r²SCAN gives GaAl₄P₄N (space group P1) a formation energy of -0.75 eV per atom. revTPSS gives Cs2AgI (space group R3m) (remark: doubtful: it includes the strain energy of another functional's geometry) a formation energy of -0.65 eV per atom. GGA-PBEsol predicts that InTlS₂ (space group I4/mcm) has a calculated band gap of 0.00 eV. Experiment gives InTlS2 (C2/c) a band gap of 2.2 eV (indirect). r2SCAN+SOC gives KCaBiI6 (space group P312) a formation energy of -1.34 eV per atom. GGA-PBEsol predicts that IrPdNi₂Si₂ (space group P4mm) has a bulk modulus of 239 GPa. GGA-PBEsol predicts that Zn₂Si₂Sb₃As (space group C2) has an energy of mixing from ZnSiAs2 and ZnSiSb2 in the I-42d structure of 13.20 meV/atom. HSE predicts that D022 NbAl₃ has a density of states within about 0.4 eV of the Fermi level of 0.125 states/eV per atom. r²SCAN predicts that Sr3Ti2ZrO9 (space group P-3m1) (+2.4% biaxial strain in the (0001) plane, other dimensions held) (remark: without LO-TO splitting) has a highest zone-center phonon frequency of 794 cm⁻¹.